First-principles data

According to DFT (r2SCAN), hexagonal close-packed zinc metal has an unscreened Drude plasma frequency ħω_p of 9.28 eV, a smallest principal value of unscreened ħω_p of 8.53 eV, a lowest plasmon energy of 12.87 eV, an onset of interband transitions of 0.66 eV, a quasi-static Q_LSPR (−ε_1/ε_2) at 633 nm of 0.24 and a percentage of solar radiation absorbed by an opaque slab of 22 %. When it is measured, the plasma energy is 10 eV. At the DFT (r2SCAN) level, Be2Zr3B4 (space group C2/m) shows an unscreened Drude plasma frequency ħω_p of 4.93 eV, a smallest principal value of unscreened ħω_p of 4.66 eV, a lowest plasmon energy of 19.69 eV, a percentage of solar radiation absorbed by an opaque slab of 48 %, a T_vis of a 10 nm film of 38 % and a spectral width of the hyperbolic regime of 0.00 eV. At the r²SCAN+rVV10 level, Ba2SrAg3Bi4 (space group P-4m2) shows an unscreened Drude plasma frequency ħω_p of 3.65 eV, a smallest principal value of unscreened ħω_p of 0.69 eV, a lowest plasmon energy of 10.57 eV, a percentage of solar radiation absorbed by an opaque slab of 54 %, a T_vis of a 10 nm film of 31 % and a spectral width of the hyperbolic regime of 0.74 eV. At the DFT (r2SCAN) level, ZnAg2Pd2 (space group I4/mmm) shows an unscreened Drude plasma frequency ħω_p of 6.96 eV, a quasi-static Q_LSPR (−ε_1/ε_2) at 633 nm of 0.48, a percentage of solar radiation absorbed by an opaque slab of 31 %, a T_vis of a 10 nm film of 32 %, a spectral width of the hyperbolic regime of 0.00 eV and an average imaginary part of the interband relative permittivity (800–2500 nm) of 18.